{"compound": "phosphorus trifluoride", "space_group": "#40", "system": "(100) biaxial strain, ε = -1.5%", "method": "r²SCAN+D4", "remark": "doubtful", "hole mass (harmonic mean over directions) [m_e]": 4.827}